First-principles data

## BiMgO3 (R-3)
r²SCAN results
electron mass m* in the basal (ab) plane: 0.75 m₀
effective mass of electrons along the crystallographic c axis: 0.67 m₀